Simulation summary

optB88-vdW predicts that the (11-20) surface of VW2CN2 in P-6m2 (7.1 Å film) (remark: doubtful: it includes the strain energy of another functional's geometry) has a surface energy of 3.43 J/m².
r2SCAN+rVV10 predicts that Ni₂AlP (010) in #14 (5.4 Å thick film) (remark: doubtful: it includes the strain energy of another functional's geometry) has a surface energy of 1.68 J/m².
DFT-LDA gives Ti₂CoGa (110) in #123 (7.8 Å thick film) (remark: doubtful: it includes the strain energy of another functional's geometry) a surface energy of 2.00 J/m².
GGA-PBEsol predicts that the (100) surface of Na2ZnSiSe4 in I-4 (6.7 Å film) has a surface energy of 0.27 J/m².